LiMn₄N₅ (No. 87)
functional: r²SCAN
mean atomic volume: 8.7 Å^3/atom

Li₃Cr₂O₅ (No. 1)
functional: r2SCAN+U
E_f: -2.29 eV atom⁻¹

Cs₃CeF₆ (No. 225)
functional: r2SCAN+U
remark: the magnetic order is undecided
largest local moment: 0.93 Bohr magnetons
saturation magnetisation μ_0M_s: 0.04 T
energetic preference for ferromagnetism over the lowest-lying alternative ordering: 0.0 meV per magnetic atom

K2PdBi2 (Cmcm)
functional: PBE
mean atomic volume: 34.1 Å^3/atom

KMnHO (No. 29)
functional: HSE06
calculated VBM–CBM gap: 3.46 eV

RbGdS₂ (No. 166)
functional: PBE
largest local moment: 6.89 Bohr magnetons
saturation magnetisation μ_0M_s: 0.00 T
energetic preference for ferromagnetism over the lowest-lying alternative ordering: -4 meV per magnetic atom

Li₂SrTiSe₄ (No. 70)
functional: PBE
E_f: -1.37 eV atom⁻¹

Sr₂OI₂ (No. 72)
functional: HSE06
calculated VBM–CBM gap: 4.42 eV

Ba₂DySbO₆ (No. 225)
functional: r²SCAN
E_f: -2.96 eV atom⁻¹

RbLu₂OF₅ (No. 6)
functional: r²SCAN
magnetic moment: 0.00 Bohr magnetons per atom

Cs₂NaMnCl₆ (No. 139)
functional: r2SCAN+U
mean atomic volume: 28.1 Å^3/atom

Rb2MnI6 (P-3m1)
functional: PBE
calculated VBM–CBM gap: 0.37 eV

Mo₂(OH)Cl₅ (No. 6)
functional: r2SCAN+rVV10
mean atomic volume: 20.9 Å^3/atom

CeNi₂Al₃ (No. 191)
functional: PBE
E_f: -0.60 eV atom⁻¹

K2AgAuS2 (C2/c)
functional: PBEsol
magnetic moment: 0.00 Bohr magnetons per atom

ZrNi₂Zn (No. 225)
functional: r²SCAN
K_0: 160 GPa

ScThS₃ (No. 63)
functional: r²SCAN
E_f: -2.24 eV atom⁻¹

B-Ta2O5 (C2/c)
functional: r2SCAN+U
ρ_calc: 8.75 g/cm^3
measured: Ta2O5 (phase not stated): density 8.2 g/cm³ (given as specific gravity)

YTeI (Pmmn), gap: HSE06, wavelength: 589, thickness: 500
functional: an independent-particle absorption spectrum (r2SCAN, shifted to HSE06's gap)
calculated blueshift of the optical absorption onset from the electronic band gap: 0.79 eV
spread of the absorption onset energy E_onset between polarisations: 0.34 eV
absorption coefficient at 589 nm: 0.00 per μm
maximum theoretical power conversion efficiency (PCE) of a solar absorber layer 500 nm thick: 6.0 %

LaMnGeO (No. 129)
functional: r²SCAN
remark: the magnetic order is undecided
largest local moment: 3.55 Bohr magnetons
saturation magnetisation μ_0M_s: 0.51 T
modulus of the electron spin polarization P(E_F): 44 %
energetic preference for ferromagnetism over the lowest-lying alternative ordering: 0.0 meV per magnetic atom

BaCe2O4 (Fd-3m)
functional: r²SCAN
ρ_calc: 5.74 g/cm^3
energy above the lowest-energy combination of other phases: 22 meV atom⁻¹
cohesion energy: 6.46 eV atom⁻¹

cubic perovskite RbNiF₃
functional: r2SCAN linear response
energy width of the spin-wave dispersion from a linear-response (LR) calculation: 98 meV

CsAgPdF₄ (No. 119)
functional: r2SCAN+rVV10
E_f: -1.72 eV atom⁻¹

Cs2PbCdF6 (Fm-3m)
functional: r2SCAN+rVV10
E_f: -2.76 eV atom⁻¹